Formula	Space group	System	Theory	Remark	Result	measured
Sb₂Te₃	-	2D sheet	PBE+D3	-	conduction band minimum below the vacuum level 4.1 eV	-
rhombohedral GeBi₂Te₄	R3m, No. 160	As at the Te position (next to 6 Bi), x_As = 25%	r2SCAN+rVV10	-	computed largest energy gap near the Fermi level 0.439 eV; computed HOMO-LUMO gap 0.000 eV	undoped GeBi2Te4 (R-3m): band gap 0.2 eV (0 K)
Nb2CSn MAX phase	P63/mmc	neutral Nb vacancy, 32-atom cell, from the pure elements	PET-OMat-S (machine-learned potential)	-	formation enthalpy 2.7 eV	-
2H-SiC	-	(10-10) surface, H-capped slab of thickness 13.3 Å	RPBE	-	ionization potential (IP) 4.9 eV	-
Sn3SiGeC3	P3m1	-	revPBE	doubtful: it includes the strain energy of another functional's geometry	formation energy per atom 0.5 eV atom⁻¹	-
half-Heusler YNiSb	-	neutral Ne interstitial, 24-atom host supercell	LAK	-	computed largest energy gap near the Fermi level 0.460 eV; computed HOMO-LUMO gap 0.460 eV	-
trigonal TiSnS₃Se	P3m1, No. 156	-	PBEsol0	-	computed largest energy gap near the Fermi level 1.222 eV; computed HOMO-LUMO gap 1.222 eV	-
hexagonal TlGaSeTe	P-6m2, No. 187	As at the Te position, 1/8 substitution	r2SCAN+rVV10+SOC	doubtful: it includes the strain energy of another functional's geometry	energy of substitution 0.9 eV	-
CdTe	-	(110) thin film, about 9 Å thick, with selenium in place of the outermost tellurium	DFT (PBEsol)	-	ionization potential (IP) 5.5 eV	-
cubic RuRh₃	Pm-3m, No. 221	-	DFT (PBEsol)	-	density of electronic states g(E) within roughly 0.4 eV on either side of the Fermi level 1.225 states/eV per atom; Voigt–Reuss–Hill shear modulus 189.9 GPa; Young's modulus (Voigt–Reuss–Hill average) 473.0 GPa; mixing energy relative to Ru and Rh in the Fm-3m structure 5.571 meV/atom; Poisson's ratio (Voigt–Reuss–Hill average) 0.246; isotropic aggregate VP 6.671 km/s	-
Ga5P4As	Cm	(010) surface, 5.9 Å film	WC	doubtful: it includes the strain energy of another functional's geometry	γ_surf 0.9 J m⁻²	-
tetragonal Fe₂CoNi	P4/mmm, No. 123	(110) surface, thickness t = 6.0 Å	r2SCAN meta-GGA	doubtful: it includes the strain energy of another functional's geometry	γ_surf 2.1 J m⁻²	-